{"formula": "α-cristobalite SiO2(101) with 4.9 single Si-OH groups per nm²", "case": "reaction Mg-O-H* + HfCl4 → Mg-O-HfCl3* + HCl (next cycle's ligand exchange; following O-H* + MgCp2 → O-Mg(C5H5)* + CpH and then O-Mg(C5H5)* + H2O → O-Mg(OH)* + CpH; the grafted Mg is bonded to two O and one OH of the surface), surface cell area 1.63 nm²", "xc": "ωB97M-V//r2SCAN+rVV10", "remark": "not checked against measurements; the reference surface relaxed to a lower form", "ΔE_rxn from the separated reactants to the separated products, at the most favourable site found [eV]": -0.27}
{"formula": "InGaZnO4 with an amorphous structure", "case": "Zn atom (bonded to 4 O; 3.04 Å from the defect) at interstitial H (charge -1; as H on metal; nearest metals Zn at 1.6 Å, Zn at 1.7 Å, Zn at 3.0 Å, Ga at 3.1 Å and Zn at 3.2 Å)", "xc": "HSE06 on r2SCAN geometries", "remark": "such values missed their lab check; a learned potential made the glass; usually not the lowest form at this charge", "⁶⁷Zn quadrupolar coupling constant C_Q [MHz]": 32.3}
{"formula": "a-HfO2 (6.7 OH/nm²)", "case": "reaction O-H* + Hf(NMe2)4 → O-Hf(NMe2)3* + HNMe2 (Hf(NMe2)4 = tetrakis(dimethylamido)hafnium) at a full inhibitor layer of methoxytrimethylsilane (bound by SiMe3(OMe) + H* → SiC3H9* + CH4O; 2.5 per nm²), less one molecule per cell,, 1.19 nm² surface unit cell", "xc": "HSE06-D3(BJ)//r2SCAN+rVV10", "remark": "not checked against measurements; from a constrained structure, not a true saddle; one patch of a glass that a learned potential made", "apparent activation energy relative to the separated reactants [eV]": -1.22, "inhibitor-induced shift in transition-state energy (inhibited minus uninhibited surface, each at its best site) [eV]": 0.84}
{"formula": "electron-impact ion-pair formation from gas-phase WCl3Br giving WCl2Br⁺ and Cl⁻", "xc": "ωB97M-V//ωB97X-D3(BJ)", "remark": "not checked against measurements; a ground state's spin is unsure", "thermodynamic energy threshold E_thr at 0 K [eV]": 8.45}
{"formula": "amorphous WO3 with 4.1 OH per nm² (a model of tungsten's native oxide)", "case": "reaction [C4H9O3P]H* + Ru(EtCp)2 → [C4H9O3P]Ru(EtCp)* + EtCpH (Ru(EtCp)2 = bis(ethylcyclopentadienyl)ruthenium) at a full inhibitor layer of butylphosphonic acid (bound by BuPO3H2 + OH* → PC4H10O3* + H2O; 1.4 per nm²), 1.46 nm² cell", "xc": "optB88-vdW//r2SCAN+rVV10", "remark": "not checked against measurements; may be too low, as electrons probably enter the slab's coarsely sampled conduction band; one patch of a glass that a learned potential made", "apparent activation energy relative to the separated reactants [eV]": 1.09, "reaction energy to the adsorbed products, relative to the separated reactants [eV]": 0.20, "overall energy change of reaction from isolated reactants to isolated products [eV]": 1.39}
{"formula": "corundum (aluminium oxide)", "case": "C substitutional on Al", "xc": "HSE06", "remark": "this method missed its lab check on levels", "emission FWHM at 300 K for hole capture in charge state 0 [eV]": 1.10}
{"formula": "4H-carborundum", "case": "defect pair of a vacancy on the C sublattice and a Ge substitutional on Si, 4H polytype, charge +1, spin 1/2, on the hexagonal site of Si and the quasi-cubic site of C, about Cs symmetry, nucleus: Ge with 3 C at 1.95 to 2.01 Å, part of the defect, 3.12 Å from the atom with the most spin", "xc": "PBEsol on HSE06 geometries", "remark": "the isotropic part lacks core polarization", "isotropic ⁷³Ge hyperfine constant [MHz]": -87.3, "anisotropic ⁷³Ge hyperfine coupling constant b (A∥ = a + 2b) [MHz]": -6.60}
{"formula": "H-terminated Si(110)", "case": "reaction GaCH3(g) + H* → GaH(CH3)* (insertion in a surface bond) at a surface Si atom, 1.25 nm² surface cell", "xc": "HSE06-D3(BJ)//r2SCAN+rVV10 with a CCSD(T) cluster correction", "remark": "not checked against measurements", "E(TS) − E(adsorbed reactants) [eV]": 0.77, "energy of the transition state with respect to the infinitely separated reactants [eV]": 0.36, "E_a (reverse) [eV]": 1.55, "overall reaction barrier, taken as the largest uphill energy difference from any earlier to any later state [eV]": 0.77}
{"formula": "amorphous 5:1:6 indium-gallium-zinc oxide", "case": "O atom (neighbours Ga at 1.82 Å (which has 3 O), Zn at 1.94 Å (4 O), Zn at 1.96 Å (4 O); 3.13 Å from the defect) at an O vacancy holding one H (charge 0; as H on metal; the missing O was bonded to 3 In and 1 Ga; nearest metals In at 2.2 Å, Ga at 2.5 Å, In at 2.7 Å, In at 2.9 Å and Zn at 3.4 Å)", "xc": "HSE06 on r2SCAN geometries", "remark": "a learned potential made the glass; it may ionize in a larger cell; this form is never the stable one in HSE06", "l = 0 component of the spin population in the atom's PAW augmentation sphere [electrons]": 0.008, "n_p↑ − n_p↓ within the atomic PAW sphere [electrons]": 0.064}
{"formula": "wurtzite Al0.83Sc0.17N with O on 6.25% of the anion sites and compensating vacancies on 2.08% of the cation sites", "case": "stress-free, one quasi-random Al39Sc8N45O3 cell", "xc": "r2SCAN", "remark": "the same calculation in HSE06 missed its lab check", "computed E_gap (counting any defect levels) [eV]": 4.00}
{"formula": "gaseous HfCl(OH)2", "case": "name: chlorodihydroxohafnium", "xc": "ωB97M-V without VV10//ωB97X-D3(BJ)", "dipole moment μ [D]": 3.25}
{"formula": "amorphous 10:1:1 indium-gallium-zinc oxide", "case": "O atom (bonded to 2 In and 1 Ga; 3.18 Å from the defect) at an O vacancy (charge +2; the missing O was bonded to 2 In, 1 Ga and 1 Zn; nearest metals Zn at 1.9 Å, In at 2.3 Å, In at 2.5 Å, Ga at 2.5 Å and Ga at 3.6 Å)", "xc": "LAK on r2SCAN geometries", "remark": "such values missed their lab check; a learned potential made the glass", "C_Q (e²qQ/h) of ¹⁷O [MHz]": 4.80}
{"formula": "Ga2O3 with an amorphous structure", "case": "O atom (bonded to 3 Ga at 1.87 to 1.95 Å), defect-free quenched configuration #4", "xc": "r2SCAN", "remark": "such values missed their lab check; a learned potential made the glass", "C_Q (e²qQ/h) of ¹⁷O [MHz]": 5.91, "η (EFG)": 0.65}
{"formula": "interstitial Li inside the layer in free-standing monolayer 2H-MoTe2", "xc": "HSE06", "lowest-energy charge state for a mid-gap Fermi level [e]": 0.00, "highest stable charge state [e]": 0.00, "lowest accessible stable charge state q [e]": -1}
{"formula": "B3 aluminium arsenide", "case": "F substitutional on As, neutral, F relaxed off-center, resembling a vacancy-interstitial pair", "xc": "PBEsol", "smallest eigenvalue of the on-site force-constant matrix of F [eV/Å²]": 2.0, "middle eigenvalue of the on-site force-constant matrix of F [eV/Å²]": 2.6, "on-site spring constant k_max of fluorine in the direction of greatest stiffness [eV/Å²]": 9.0}
{"formula": "wurtzite ZnO", "sg": "P63mc", "case": "interstitial N, charge +3, atom: Zn with 4 O at 1.84 to 2.16 Å and 1 Zn at 2.75 Å, 2.6 Å from the defect", "xc": "HSE06 ΔSCF on r2SCAN geometries", "remark": "such values missed their lab check, which had only other elements; metastable, as the same atoms form a lower defect", "Zn 2p binding energy shift with respect to the pristine bulk [eV]": 2.51}
{"formula": "cubic rhodium aluminide", "sg": "Pm-3m", "case": "unsupported (111) film with a thickness of 0.77 nm, made, 9-atomic-layer slab with two Al-terminated surfaces", "xc": "r2SCAN", "density of states at the Fermi level [states/(eV atom)]": 0.272}
{"formula": "oxidation of the Si–H bond in the SiGe cluster model SiH(GeH3)F–H by HO2⁻ in water", "case": "multistep oxidation in 1 M etchant with 3 extra explicit solvent waters", "xc": "r2SCAN-D4/SMD//B3LYP-D4", "remark": "this method missed its lab check; no saddle was found, so a constrained structure stands in for it; in ωB97M-V/SMD it lies below a neighboring minimum, so is no barrier from that side", "relative Gibbs energy of TS1 (Si-O formation, 25 °C, separated reactants taken as zero) [kJ mol⁻¹]": 21.7}
{"formula": "bare Mo(110) surface", "case": "inhibitor layer of pyrrole (bound by pyrrole → C4H4N* + ½ H2), surface cell area 1.54 nm², 0.7 molecules nm⁻²", "xc": "r2SCAN+rVV10", "work function Φ [eV]": 4.16}
{"formula": "single hydrogen atom at an oxygen vacancy site in amorphous In-Ga-Zn oxide, cation ratio In:Ga:Zn = 1:2:1", "case": "mean of the values at the individual sites", "xc": "r2SCAN + transition-state theory", "remark": "a learned potential made the glass; not checked against measurements; in r2SCAN it would probably ionise first at some sites", "base-10 logarithm of the transition-state-theory rate (per second) of the lowest-barrier H hop between metal neighbors, q = +1, 100 °C": -7.8, "base-10 logarithm of the transition-state-theory rate (per second) of the lowest-barrier H hop between metal neighbors, q = +1, 250 °C": -1.7, "base-10 logarithm of the transition-state-theory rate (per second) of the lowest-barrier H hop between metal neighbors, q = +1, 400 °C": 1.7}
{"formula": "CH3C(O)2CHC(CH3)O* dissociation into CH3C(CH)O* and CH3C(O)O* on Rh(111)", "xc": "r2SCAN+rVV10//rev-vdW-DF2", "remark": "the same calculation in rev-vdW-DF2 missed its lab check; the slab's lower magnetic state isn't used", "forward barrier E_a,fwd, referenced to the adsorbed reactant [eV]": 0.24}
{"formula": "Ru(EtCp)(dmpd) adsorbed on Ru(10-15)", "case": "dmpd: 2,4-dimethylpentadienyl", "xc": "detailed balance with unit sticking on RPBE//rev-vdW-DF2", "remark": "the same calculation in rev-vdW-DF2 missed its lab check on binding energies", "log10 k_des (s⁻¹) at 200 °C": 1.2, "log10 k_des (s⁻¹) at 300 °C": 4.0, "log10 k_des (s⁻¹) at 400 °C": 6.0}
{"formula": "single tungsten atom on free-standing graphene with a divacancy whose 4 rim atoms alternate N, O, N, ...", "case": "adatom at its binding site", "xc": "r2SCAN+rVV10", "remark": "this method missed its lab check", "d_⊥ from the sheet mid-plane [Å]": 0.29}
{"formula": "rutile SnO2", "sg": "P42/mnm", "case": "vacancy of O next to interstitial H, in its lowest form at each charge", "xc": "r2SCAN", "remark": "the pair may not be bound; not checked against measurements", "minimum principal component of the elastic dipole tensor, charge state +3, Fermi level at the valence band maximum (positive for expansion) [eV]": -0.8, "intermediate principal value of the elastic dipole tensor (positive = expansive) for charge state +3, Fermi level at the VBM [eV]": 7.2, "P_1 in the +3 charge state for E_F = E_v (elastic dipole principal values ordered P_1 ≥ P_2 ≥ P_3, positive for dilatation of the crystal) [eV]": 11.1}